Computed values

Br on As's site in zinc-blende GaAs [F-43m] (charge +2, no free-carrier scattering, 1e20 defects/cm³, 300 K, relaxation-time approximation) was studied in PBEsol (partly with r2SCAN force constants) + T-matrix and Boltzmann transport (remark: the same calculation in r2SCAN missed its lab check on dopants that give free carriers; the defect's scattering is probably a little low), where its cut-off frequency below which phonon modes account for 50% of the lattice heat conduction equals 1.2 THz and its phonon mean free path at 50% cumulative thermal conductivity equals 220 nm. Within r2SCAN + T-matrix and Boltzmann transport, lanthanum substituting for germanium (La_{Ge}) in zincblende GeSi (ordered model, charge -1, La relaxed off the site, like an interstitial beside a vacancy, no free-carrier scattering, 1e20 defects/cm³, 300 K, relaxation-time approximation) (remark: this method missed its lab check on dopants that give free carriers; the real, disordered material conducts heat much less well; rough, as an atom is too loosely held to be harmonic) is found to have a cut-off frequency below which phonon modes account for 50% of the lattice heat conduction of 1.2 THz and a phonon mean free path at 50% cumulative thermal conductivity of 120 nm. Interstitial boron (B_{i}) in silicon-I (BTE-RTA, T = 300 K, q = +1, n_def = 1e20 cm⁻³, carrier-phonon scattering not included) was studied in HSE06 (partly with r2SCAN force constants) + T-matrix and Boltzmann transport (remark: the same calculation in r2SCAN missed its lab check on dopants that give free carriers; from a small supercell, whose images affect the defect strongly), where its cut-off frequency below which phonon modes account for 50% of the lattice heat conduction equals 1.8 THz and its phonon mean free path at 50% cumulative thermal conductivity equals 1500 nm. Strontium substituting for gallium (Sr_{Ga}) in alpha-gallium nitride (BTE-RTA, T = 300 K, q = -1, n_def = 1e20 cm⁻³, carrier-phonon scattering not included) was studied in HSE06 (partly with r2SCAN force constants) + T-matrix and Boltzmann transport (remark: the same calculation in r2SCAN missed its lab check on dopants that give free carriers; the defect's scattering is probably a little low; from a small supercell, whose images affect the defect strongly), where its cut-off frequency below which phonon modes account for 50% of the lattice heat conduction equals 2.2 THz and its phonon mean free path at 50% cumulative thermal conductivity equals 240 nm.